DFT results

r²SCAN + Landauer transport gives Mn at the Σ11 (113)[1-10] STGB in fcc Rh (occupying Rh lattice sites, 2.78 solutes per nm²) (remark: this method missed its lab check on pure metals' clean boundaries; what a magnetic solute adds depends strongly on the functional; may not be converged) a RA of the spin-up channel alone of 0.521 fΩ m² and a spin-down channel area-specific resistance of 0.620 fΩ m².
r2SCAN predicts that an In atom (bonded to 5 O; 2.27 Å from the defect) at an O vacancy (charge +2; the missing O was bonded to 1 In, 1 Ga and 1 Zn; nearest metals Ga at 2.2 Å, In at 2.3 Å, Zn at 2.3 Å, Zn at 2.7 Å and Zn at 3.2 Å) in amorphous phase of InGaZnO4 (3 K/ps quench) (remark: such values missed their lab check, which had only other elements; a learned potential made the glass) has a C_Q (e²qQ/h) of ¹¹⁵In of 236 MHz and a η (EFG) of 0.61.
RPBE//rev-vdW-DF2 gives the elementary step CH3CHNCH3* → CH3CNCH3* + H* at the Ni/Si-terminated (111) surface of NiSi a forward barrier E_a,fwd, referenced to the adsorbed reactant of 0.57 eV and a TS energy vs. gas-phase reactant of -0.49 eV.
LDA on PBEsol geometries gives randomly placed Al vacancies in Al3Ti (I4/mmm) (D022 structure, 6.2 per 100 lattice sites, or 8% of the Al sites) a density of states at the Fermi level of 0.63 states/(eV atom).
a collision-limit estimate on r²SCAN-D4//PBE0-D3(BJ) predicts that the gas-phase reaction Ir(hfac)(chd) → Ir(chd) + hfac (chd: 1,3-cyclohexadiene, hfac: hexafluoroacetylacetonato) (remark: not checked against measurements) has an upper-limit estimate of log10(k_∞ / s⁻¹) at T = 200 °C of -36.7, an upper-limit estimate of log10(k_∞ / s⁻¹) at T = 300 °C of -26.4 and an upper-limit estimate of log10(k_∞ / s⁻¹) at T = 400 °C of -19.2.
rev-vdW-DF2 gives cleavage of iodine from surface-bound AlI2, with AlI and I both staying adsorbed, on Al3Ta(110) terminated by aluminum an Al–I distance in the transition state, breaking bond of 3.56 Å, an imaginary frequency of the transition state (magnitude, rigid slab) of 13 cm-1 and a ΔE_ZPE‡ for the forward reaction of 0.00 eV.
RPBE//rev-vdW-DF2 gives the reaction 3 MoCl4(g) + 7/2 SiH2I2(g) → Mo3Si(s) + 5/2 SiCl2(g) + 7 HCl(g) + 7 I(g) (remark: this method missed its lab check, putting depositions too far uphill) a reaction energy from total electronic energies of 12.16 eV, a reaction free energy at 200 °C with each gas at 1 bar of 6.83 eV, a reaction free energy at 300 °C with each gas at 1 bar of 5.75 eV and a reaction free energy at 400 °C with each gas at 1 bar of 4.67 eV.
PBEsol on r²SCAN+rVV10 geometries predicts that a free-standing (101) slab of nonpolar orthorhombic (Pbcn) HfO2 with 8 cation layers (H2O adsorbed on both surfaces at 3 per 41 Å² each, indexed to lattice parameters 4.9, 5.7 and 5.2 Å) (remark: the same calculation in r2SCAN+rVV10 missed its lab check) has a surface energy (mean of both faces, relative to the crystal and free H2O at 0 K) of -0.17 J m-2 and an adsorption energy per H2O relative to the bare film (negative if favorable) of -1.475 eV.
HSE06 on r²SCAN+rVV10 geometries predicts that an unsupported 4-cation-layer (001) slab cleaved from ferroelectric o-Hf0.5Zr0.5O2 (Pca21) (polarization along c, alternating Hf and Zr planes, 1 F⁻ adsorbed on the positive surface and as many O replaced by F on the negative surface per 26 Å² cell) (remark: not checked against measurements; rough, as the bare film leaves this phase) has a ΔE per added surface charge pair vs. the bare slab (HF consumed, H2O released, ΔE < 0 is favorable) of -1.238 eV.
LC-ωPBE-D3(BJ)/SMD//B3LYP-D4 gives Si-H cleavage by H2O(l) in Si(OH)3-H (model with 3 extra explicit waters, reacting associatively in pure water) (remark: this method missed its lab check) a Δ‡G at 25 °C (greatest increase from the reactants or any preceding local minimum) of 105.9 kJ/mol and a log₁₀(k_TST/s⁻¹) per bond (pure H₂O, 25 °C) of -5.8.
harmonic transition-state theory on optB88-vdW//rev-vdW-DF2 gives the reaction CH3CH2CH* → CH3CH2C* + H* on Si-terminated TiSi(210) (axes b < c < a) (remark: the same calculation in rev-vdW-DF2 missed its lab check on barriers) a base-10 logarithm of the forward reaction rate constant in s⁻¹ at 200 °C of 4.3, a base-10 logarithm of the forward reaction rate constant in s⁻¹ at 300 °C of 5.9, a base-10 logarithm of the forward reaction rate constant in s⁻¹ at 400 °C of 7.0 and a log10(k_rev/s⁻¹) at 300 °C, per site at unit coverages of 8.4.
optB88-vdW//r²SCAN+rVV10 predicts that tetrakis(dimethylamido)hafnium adsorbed on a full inhibitor layer of butylphosphonic acid (bound by BuPO3H2 → PC4H10O3* + ½ H2; 5.7 per nm²), less one molecule per cell, on bare Ru(0001) (1.57 nm² cell) (remark: not checked against measurements; the reference layer relaxed to a lower form) has an adsorption energy of the intact molecule, negative when bound of -0.85 eV.
ωB97M-V/SMD//B3LYP-D4 gives the third transition state for Si–N bond cleavage by aqueous H3PO4 in the silicon nitride cluster model SiF3-NH2 (3 further explicit waters, etchant at 1 mol/L, associative path; at this point: Si-O forms) a Si-N WBO (bond to leaving group) of 0.52, a partial charge on the central Si from IAO population analysis of 2.02 e, a charge of the departing N atom in the intrinsic atomic orbital basis of -0.78 e and a Wiberg bond order (WBO) of the forming silicon–oxygen bond of 0.03.
transition-state theory with Eckart tunneling on PBE0-D3(BJ)//ωB97X-D3(BJ) predicts that the gas-phase reaction Al(CH3)3 + SiH(OSiH3)3 → AlH(CH3)2 + Si(CH3)(OSiH3)3 (second reactant: a molecular model of a hydride; surface modeled: silica) (remark: not checked against measurements) has a log10(k_∞/cm³ molecule⁻¹ s⁻¹) at 100 °C of -25.7, a log10(k_∞/cm³ molecule⁻¹ s⁻¹) at 200 °C of -23.7, a log10(k_∞/cm³ molecule⁻¹ s⁻¹) at 300 °C of -22.3 and a log10(k_∞/cm³ molecule⁻¹ s⁻¹) at 400 °C of -21.3.
rev-vdW-DF2 gives the reaction SiHCl3* → SiHCl2* + Cl* on Si-terminated NiSi2(111) a Si–Cl distance in the transition state, breaking bond of 2.23 Å, an imaginary frequency of the transition state (magnitude, rigid slab) of 58 cm-1, a Q_ads^TS (Bader, net) of -0.51 e and a ΔE_ZPE‡ for the forward reaction of -0.03 eV.
scalar-relativistic CCSD(T) gives an isolated P⁰–Y⁰ atom pair (zero of energy at infinitely separated atoms, lowest electronic state obtained) (remark: not checked against measurements) an interatomic potential at 0.25 Å of 6623.3 eV, an interatomic potential at 0.3 Å of 4317.0 eV, an interatomic potential at 0.35 Å of 2976.9 eV, an interatomic potential at 0.4 Å of 2149.5 eV, an interatomic potential at 0.45 Å of 1580.9 eV and an interatomic potential at 0.5 Å of 1156.6 eV.
r2SCAN predicts that Ti-substituted wurtzite GaN (cation-site fraction 18.8%) with compensating cation vacancies (cation-site fraction 6.25%) (zero stress, one Ga36Ti9N48 special quasirandom structure (SQS), single-domain) (remark: the same calculation in r2SCAN+rVV10 missed its lab check) has a d33 of 4.5 pm/V, a d31 of -1.7 pm/V, a d15 of -1.8 pm/V and a piezoelectric strain coefficient d33,f of a laterally clamped film, along c of 3.39 pm/V.
r2SCAN gives a free-standing (110) nanofilm (thickness 1.9 nm) of RuAl (Pm-3m) (slab of 9 atomic layers, ordered F adlayer (7.9 atoms/nm²) on the top surface) (remark: this method missed its lab check on elements' work functions) an electron work function W, mean of the top and bottom sides of 4.88 eV.
HSE06 on r²SCAN geometries gives an In atom (bonded to 6 O; 3.93 Å from the defect) at interstitial H (charge +1; as a hydroxyl; nearest metals Zn at 2.4 Å, Zn at 2.5 Å, In at 2.6 Å, In at 2.7 Å and In at 2.9 Å) in amorphous oxide of In and Zn in the atomic ratio 2:1 (remark: such values missed their lab check, which had only other elements; a learned potential made the glass) a C_Q (e²qQ/h) of ¹¹⁵In of -221 MHz.
r²SCAN-D4//ωB97X-D3(BJ) gives the gas-phase ligand exchange BBr3 + AlH(CH3)2 → BHBr2 + Al(CH3)2Br (remark: not checked against measurements) a heat of reaction ΔH at 298 K of -109.2 kJ/mol.
ωB97M-V//ωB97X-D3(BJ) gives the gas-phase ligand exchange MoO2Br2 + AlI3 → MoO2BrI + AlBrI2 (remark: not checked against measurements) a heat of reaction ΔH at 298 K of -5.0 kJ/mol, a Gibbs free energy of the products relative to the reactants at 100 °C and 1 bar of -10.8 kJ/mol, a Gibbs free energy of the products relative to the reactants at 200 °C and 1 bar of -12.4 kJ/mol, a Gibbs free energy of the products relative to the reactants at 300 °C and 1 bar of -14.0 kJ/mol and a Gibbs free energy of the products relative to the reactants at 400 °C and 1 bar of -15.6 kJ/mol.
PBEsol on r²SCAN geometries gives glide on (111) with slip vector 1/2[1-10] in AlSb (F-43m) (shuffle plane, 3% compression along the slip-plane normal, work done against that constant stress included) (remark: not checked against measurements) a γ_us (normal and lateral relaxation) of 672 mJ/m².
r²SCAN+rVV10 predicts that HCl adsorbed on the clean Ti(0001) surface (coverage 0.84 per nm², reacted: split into Cl (on Ti) and H (on Ti), 1 Cl-H bond opened) (remark: the slab's magnetism is unchecked; the slab's magnetism is probably much exaggerated; some Bader basins are ill defined) has a summed Bader charge over the original adsorbate atoms of -1.52 e.
scalar-relativistic LDA predicts that an isolated H⁰–V⁰ atom pair (b = 0 trajectory on the lowest electronic state found, as a function of relative translational energy) (remark: not checked against measurements) has a turning-point distance for a collision energy of 1000 eV of 0.1443 Å and a turning-point distance for a collision energy of 3000 eV of 0.0697 Å.
RPBE on r²SCAN geometries predicts that vacancy-assisted Al migration in V2N (P-31m) (substituting for V, as a complex with a vacant V site) (remark: not checked against measurements) has a vacancy–solute binding energy, positive for attraction of 0.13 eV.
r2SCAN gives Mo substituting for Si (Mo_Si) in 4H-SiC (at a cubic (k) Si lattice site, total spin moment 1 μB in the +1 charge state and 2 μB in the 0 charge state) (remark: from an extrapolated curve; such barriers missed their lab check, and real ones can be far lower) a hole capture barrier E_b (classical, CCD, initial charge state q = 0) of 0.27 eV.
ωB97M-V//ωB97X-D3(BJ) gives the gas-phase ion-pair formation e⁻ + InMe(OtBu) → InMe⁺ + OtBu⁻ + e⁻ (remark: not checked against measurements) a minimum energy thermochemically required for the reaction at 0 K of 7.56 eV.
r²SCAN+rVV10 gives Al substituting for Zr paired with an O vacancy at the 180° domain wall on (010) in polar orthorhombic (Pca2₁) ZrO2 (defect complex of charge +1 at (0, 0, 0) and (-0.25, -0.25, 0.25) in the paraelectric parent cell, 3-coordinated O site, one per 54 Å² of wall, tetragonal pattern unreversed, polar layers unshifted, oxygen staying within its cation tetrahedron as the wall advances) (remark: not checked against measurements; the wall slides freely from some places; uncorrected for its images' field, which can attract the wall) an energy barrier for the domain wall to step through the defect in the easier direction of 0.002 eV, an E_a for the wall step through the defect, harder direction of 0.440 eV, an E_a for domain-wall motion past the defect (overall, easy direction) of 1.110 eV and an overall energy barrier for the domain wall to pass the defect, harder direction of 1.277 eV.
scalar-relativistic r²SCAN gives an isolated H⁰–F⁰ atom pair (lowest-energy spin-unrestricted solution found) a ⟨S²⟩(R = 0.6 Å) of 0.00, a ⟨S²⟩(R = 0.7 Å) of 0.00 and a ⟨S²⟩(R = 0.8 Å) of 0.00.
HSE06 (partly with r²SCAN force constants) + T-matrix and Boltzmann transport gives As substituting for Si (As_Si) in beta-Si3N4 (P63/m) (orientationally averaged, 1×10²⁰ cm⁻³ defects in the -1 charge state, As displaced on relaxation into an interstitial–vacancy-like pair, without phonon–carrier scattering) (remark: the same calculation in r2SCAN missed its lab check on dopants that give free carriers; the defect's scattering is probably a little low; may not be converged in the phonon mesh; this method makes the pure crystal's conductivity far too high; a defect's relative effect may be much too large) a reduction in lattice thermal conductivity at 300 K of 60 %.
B2GP-PLYP-D3(BJ)//ωB97X-D3(BJ) gives the gas-phase ion-pair formation e⁻ + nOctSH → CH3CH2CH2CH2CH2CH2CH2⁺ (rearranged) + CH2SH⁻ + e⁻ (parent molecule: 1-octanethiol) (remark: not checked against measurements) a minimum energy thermochemically required for the reaction at 0 K of 9.78 eV.
BEEF-vdW on rescaled rev-vdW-DF2 geometries predicts that a single Ru_Mo defect on a site 4.0 Å under the stepped (321) surface of Mo (remark: the same calculation in rev-vdW-DF2 missed its lab check on pure metals) has a formation energy of substitutional Ru on the Mo site (referenced to the elemental solids) of 0.50 eV.